{"compound": "tetragonal Cr2NiPt5", "space_group": "I4/mmm, no. 139", "method": "r2SCAN+rVV10", "enthalpy of formation [eV/atom]": -0.30}
{"compound": "orthorhombic TaRhCoPt", "space_group": "Pmmm, no. 47", "system": "uniaxial strain ε = +0.5% along [001]", "method": "LDA", "magnetization M [μ_B/atom]": 0.06}
{"compound": "orthorhombic CrNi3", "space_group": "Pmmm, no. 47", "method": "LDA", "density of states within about 0.2 eV of the Fermi energy [states/eV per atom]": 1.258, "average Fermi velocity [10⁵ m/s]": 2.543, "largest local spin magnetic moment μ_spin [μ_B]": 0.002}
{"compound": "CuIn2S4", "space_group": "I-4", "method": "MACE-MPA-0 (machine-learned potential)", "lowest zone-center optical phonon frequency (negative if imaginary) [cm⁻¹]": 73.78}
{"compound": "Rh4CuAl3", "space_group": "Pmmm", "method": "revTPSS", "density of states within about 0.2 eV of the Fermi energy [states/eV per atom]": 0.422}
{"compound": "hexagonal W2Ir3Co3", "space_group": "P-6m2, no. 187", "method": "mBEEF", "remark": "doubtful: it includes the strain energy of another functional's geometry", "enthalpy of formation [eV/atom]": -0.21}
{"compound": "2H-YCuO2", "space_group": "P63/mmc", "method": "PET-OMAD-S+D3(BJ) (machine-learned potential)", "volume [Å^3/atom]": 14.7}
{"compound": "triclinic C6H12N2O4", "space_group": "P-1, no. 2", "system": "under an applied pressure of 1 GPa", "method": "r2SCAN+D3(BJ)", "calculated direct gap Eg,dir [eV]": 3.496}
{"compound": "SmMn2Sn2", "space_group": "I4/mmm", "method": "SCAN+rVV10", "density of states within about 0.2 eV of the Fermi energy [states/eV per atom]": 1.351, "spin polarization near the Fermi level [%]": 71.04, "largest local spin magnetic moment μ_spin [μ_B]": 5.466}
{"compound": "monoclinic SnGe5SeTe5", "space_group": "Cm, no. 8", "method": "PBEsol", "directionally averaged hole effective mass (harmonic mean) [mₑ]": 0.132}
{"compound": "CoSn2", "space_group": "I4/mcm", "system": "-2.25% uniaxial strain along [001], other dimensions held", "method": "rVV10", "density of states within about 0.2 eV of the Fermi energy [states/eV per atom]": 0.465}
{"compound": "rhombohedral KNaSrCaI6", "space_group": "R3, no. 146", "system": "uniaxial strain ε = +1% along [11-20]", "method": "HSE06", "calculated band-gap energy [eV]": 5.18}